First-principles data

When the Σ13 [001](320) symmetrical tilt grain boundary in fcc aluminum is calculated with r2SCAN (remark: this method missed its lab check), the GB energy is 0.577 J/m^2 and the interfacial excess volume per unit area is 0.45 Å.
We ran r2SCAN on an interstitial Cl atom in pentatungsten trisilicide (No. 140) (remark: a host atom left its site as it relaxed) and found that its Ω$_{rel}$ (supercell size: 192 sites) is 19.8 Å3, its minimum interatomic distance between the defect atom and Si is 2.12 Å and its Bader charge on the Cl point-defect atom is -1.10 e.
When the reaction C5H9O2* + H2O → tBuCOOH + OH* at a full inhibitor layer of pivalic acid (bound by tBuCOOH + NH2* → C5H9O2* + NH3; 3.4 per nm²) on amorphous Si3N4 with 4.3 NH2 and 4.3 NH per nm² (1.16 nm² cell) is calculated with HSE06-D3(BJ)//r2SCAN+rVV10 (remark: r2SCAN+rVV10 missed its lab check on layers' densities and losses; a higher saddle may lie on the way; its edge-sharing tetrahedra may be unusually reactive; one patch of a glass that a learned potential made; the slab has a lower form), the energy barrier with respect to the adsorbed state is 1.08 eV and the E$_{TS}$ relative to the separated reactants is 0.75 eV.
We ran PW6B95-D3(BJ)//ωB97X-D3(BJ) on the gas-phase ligand-exchange reaction TaF$_{5}$ + Al(CH$_{3}$)$_{3}$ → Ta(CH$_{3}$)F$_{4}$ + Al(CH$_{3}$)$_{2}$F (remark: not checked against measurements) and found that its enthalpy change at 298 K from the separated reactants to the singlet activated complex of step 2 of 2 is -82.5 kJ mol⁻¹.
When the protonolysis channel of the gas-phase NbF$_{5}$ + CH$_{3}$CH(CH$_{3}$)OH reaction leading to Nb(CH$_{3}$CH(CH$_{3}$)O)F$_{4}$ + HF is calculated with transition-state theory with Eckart tunneling on CCSD(T)//ωB97X-D3(BJ) (remark: the same calculation in ωB97M-V missed its lab check on rates; overstated, as the saddle lies below the reactants; its basis overbinds saddles with such heavy atoms, so the barrier is probably too low), the log10 rate constant (cm3 molecule-1 s-1, 100 °C, high-P limit) is -13.1, the log10 rate constant (cm3 molecule-1 s-1, 200 °C, high-P limit) is -13.5, the log10 rate constant (cm3 molecule-1 s-1, 300 °C, high-P limit) is -13.8 and the log10 rate constant (cm3 molecule-1 s-1, 400 °C, high-P limit) is -14.0.
When atomic Cl adsorbed on diamond(100)-(2×1), with one H on each dimer atom (coverage 0.99 per nm²) is calculated with r2SCAN+rVV10 (remark: the gap nearly closes, so it's sensitive to the cell and method), the shortest Cl-H bond length between adsorbate and surface is 1.94 Å.
We ran transition-state theory on rev-vdW-DF2//r2SCAN+rVV10 on HfCl4 adsorbed on a full inhibitor layer of diethyl sulfide (bound by Et2S → C2H5S* + C2H5*; 2.5 per nm²) on Ru (0001), bare (1.57 nm² cell, gas at 10 Pa) (remark: not checked against measurements; the inhibitors move aside, over an unknown barrier; with estimated vibrations) and found that its log10(equilibrium coverage) of the molecularly adsorbed species at 250 °C, as a fraction of sites and with reactions neglected is -0.7.
When O_i point defect near the interface of a-Al$_{2}$O$_{3}$ on a-InGa$_{3}$Zn$_{2}$O$_{8}$ (0.9 Å into the amorphous InGa3Zn2O8 from interface 2, bonded to 1 Al + 1 Ga + 1 O at charge +2, bonded to 1 Ga + 1 In + 1 Zn at charge -2) is calculated with HISS (remark: one site in one model; includes a wider rearrangement of the stack; the defect moves or rebonds away from this site; not converged with the cell's size; its depth differs with its charge; the same calculation in HSE06 missed its lab check), the E$_{t}$ − E$_{v}$ (0/-2), a-InGa$_{3}$Zn$_{2}$O$_{8}$ is 2.17 eV.
When Zn on Ga's site in α-Ga2O3 (R-3c) is calculated with r2SCAN (remark: the spin is unsure), the number of singly occupied orbitals in the +1 charge state is 2, the number of singly occupied orbitals in the 0 charge state is 1, the number of singly occupied orbitals in the -1 charge state is 0.0 and the on-site magnetic moment of Zn in the +1 charge state, integrated over the PAW sphere is 0.20 μ_B.
We ran r2SCAN on an O atom (of a hydroxyl; neighbours Zn at 1.87 Å (which has 4 O), Zn at 1.93 Å (4 O); H at 0.989 Å; 0.99 Å from the defect) at interstitial H (charge +1; as a hydroxyl; nearest metals Zn at 2.4 Å, Zn at 2.5 Å, Zn at 2.7 Å, In at 3.1 Å and Ga at 3.4 Å) in amorphous InGaZnO4 of low density (5.53 g/cm³) (remark: not checked against measurements; a learned potential made the glass; includes a lasting rearrangement of the glass; without the cell's charged background, about 0.2 eV higher per unit of positive charge; with the core hole its sign may differ) and found that its O 1s binding energy shift without final-state effects, relative to the O average in the defect-free film is -0.04 eV and its initial-state O 1s core-level binding energy shift relative to the same atom in the defect-free structure is 0.27 eV.
When layered hexagonal Al$_{0.75}$Sc$_{0.25}$N doped with 4.17 cat% B, held flat (stress-free, one quasi-random Al34Sc12B2N48 cell) is calculated with r2SCAN+rVV10, the effective number of nearest neighbors of N is 4.0 and the average bond length of N is 1.938 Å.
When the surface reaction MoO$_{2}$I$_{2}$(ads) + Al(ads) → MoO$_{2}$I(ads) + AlI(ads) on Mo(321) is calculated with r2SCAN+rVV10//rev-vdW-DF2 (remark: this method puts whole depositions too far uphill), the reaction energy with each species adsorbed separately is 0.17 eV.
We ran harmonic transition-state theory on rev-vdW-DF2 on Mo(NH$_{2}$)F$_{6}$_ads → MoF$_{6}$_ads + NH$_{2}$_ads on Mo$_{2}$N(001) (β phase, Mo/N surface termination) (remark: this method missed its lab check on barriers; the barrier may be too low, as DFT didn't follow the whole path) and found that its log10 k$_{fwd}$ (s⁻¹) at 200 °C is 9.7, its log10 k$_{fwd}$ (s⁻¹) at 300 °C is 10.4, its log10 k$_{fwd}$ (s⁻¹) at 400 °C is 10.9 and its log10 k$_{b}$ (s⁻¹ per site, unit coverages) at 300 °C is 5.6.
We ran transition-state theory on rev-vdW-DF2//r2SCAN+rVV10 on the etch step (*Si)2(*SiCl)SiCl + HCl(g) → (*Si)(*SiCl)SiCl2 + *SiH (HCl breaking the Si-Si back bond) on Si(100)-(2×1) passivated with one Cl per dimer atom (two per dimer) (1.18 nm² cell) (remark: r2SCAN+rVV10 missed its lab check on barriers) and found that its log10(rate/s⁻¹) per free site, from the gas at 1 Torr and 25 °C is -20.3, its log10(rate/s⁻¹) per free site, from the gas at 1 Torr and 250 °C is -10.4, its log10(rate/s⁻¹) per free site, from the gas at 1 Torr and 600 °C is -5.0 and its lg(k/s⁻¹) at 25 °C, reactant already adsorbed is -13.7.
We ran rev-vdW-DF2//r2SCAN+rVV10 on the ligand transfer F* + SiCl2(CH3)2 → Cl* + SiFCl(CH3)2, which hands Cl to a top Ga atom (originally bonded to 5 F) on GaF$_{3}$(01-12) at its fivefold site (2.01 nm² cell) (remark: not checked against measurements; the ligand ends on another atom) and found that its net reaction energy including product desorption, relative to the separated reactants is -0.66 eV and its energy change on desorption of the gaseous product is 0.63 eV.
We ran ωB97M-V//ωB97X-D3(BJ) on the gas-phase ion-pair formation e⁻ + Ir(CO)(CNMe) → Ir(CO)⁺ + CNMe⁻ (as loosely held pieces) + e⁻ (CNMe: methyl isocyanide) (remark: not checked against measurements) and found that its thermochemical threshold at 0 K is 10.91 eV.
We ran rev-vdW-DF2//r2SCAN+rVV10 on the reaction H* + H* → H2(g) (recombinative desorption) at two top atoms that surface each other across a trough (Ge-H and Ge-H) on hydrogen-covered germanium (110) surface (1.36 nm² cell) (remark: not checked against measurements) and found that its reaction energy to the separated products is 1.40 eV, its reaction energy to the adsorbed products, before desorption is 1.37 eV and its ΔE$_{des}$ of the gaseous product is 0.03 eV.
When CH$_{3}$N adsorbed at the Si-terminated (011) face of MnP-structured RhSi, with axes b < a < c is calculated with rev-vdW-DF2, the adsorbate net charge from Bader charge analysis is -1.01 e, the adsorption-induced work function shift Δφ for a surface area of 1.58 nm² per adsorbate is -0.15 eV and the maximum harmonic vibrational wavenumber of the adsorbate is 2963 cm^-1.
We ran r2SCAN+rVV10 on Hf$_{0.5}$Zr$_{0.5}$O$_{2}$:Al (Pca2₁, 6.25% cation-site substitution, 1.56% of O sites vacant for charge balance) ((001) film at +2% biaxial strain, one quasi-random Hf15Zr15Al2O63 cell, uniform polarization reversal with oxygen crossing the cation planes, through Pbcm) (remark: not checked against measurements) and found that its polarization switching barrier is 168.4 meV per formula unit, its ΔE(reversed − initial), same dopant site occupancy is 9.5 meV per formula unit and its P$_{s}$ = ΔP/2 along the c axis is 76.1 μC/cm².
We ran ωB97M-V/C-PCM//B3LYP-D4 on the breaking of the Hf-O bond in a cluster model of HfO$_{2}$, Hf(OH)$_{3}$-OHf(OH)$_{3}$, by aqueous H$_{2}$O$_{2}$ along a pathway that preserves the latter's O-O bond (3 further explicit waters, etchant at 1 mol/L, a path on which the metal first binds the new group) (remark: this method missed its lab check; the change with temperature is unreliable; the metal has fewer neighbors than in many solids, so may react far more easily than its film; the metal may hold too few waters; ωB97M-V's barriers on metals are below measured ones; forms with a further bridge, which can be much lower, were left out) and found that its log10(k$_{Eyring}$/s⁻¹) per bond at 80 °C with 1 mol/L etchant is 2.1.
When Sn incorporated on the Hf sublattice in ferroelectric orthorhombic hafnium oxide is calculated with HSE06 (remark: the host's gap may be too narrow), the (−2/0) CTL above the VBM is 4.53 eV and the (−2/0) CTL below the CBM is 1.54 eV.
We ran HSE06 on r2SCAN geometries on an In atom (bonded to 5 O and 1 H; to 5 O without the defect; 1.92 Å from the defect) at interstitial H (charge -1; as H on metal; nearest metals Zn at 1.7 Å, In at 1.9 Å, Ga at 2.4 Å, Zn at 3.2 Å and In at 3.3 Å) in amorphous In-Ga-Zn oxide (In:Ga:Zn = 3:1:2) (remark: such values missed their lab check, which had only other elements; a learned potential made the glass; usually not the lowest form at this charge) and found that its C_Q(¹¹⁵In) is 129 MHz.
When a loss peak (mostly the symmetric C-H stretch of CH3 bonded to N) in the infrared difference spectrum (after less before, reacting groups only, field normal to the surface, 20 cm-1 line width) of the step O-Hf(C5H5)(NMe2)2* → O-HfH(C5H5)(NMe2)* + MeN=CH2 (earlier: HfCp(NMe2)3 binds at O-H and loses NMe2 as HNMe2) on SiO$_{2}$(101) (α-cristobalite, 4.9 single silanols/nm²) (1.6 nm² cell) is calculated with r2SCAN+rVV10 (remark: not checked against measurements; the product may have lower forms), the equivalent single-line IR intensity of the bleach (peak-height basis, per cell) is 21 km/mol.
We ran r2SCAN+rVV10 on wurtzite AlN with Gd on 16.7% of the cation sites ((0001) film at -3% biaxial strain, one quasi-random Al40Gd8N48 cell) (remark: not checked against measurements) and found that its v$_{L}$ along c at constant D is 8.84 km s⁻¹.